BLYP gives MnCo3 (Pm-3m) (on the lattice of MnZn3) (remark: without LO-TO splitting) a highest phonon wavenumber at q = 0 (without LO–TO splitting) of 198 cm^-1.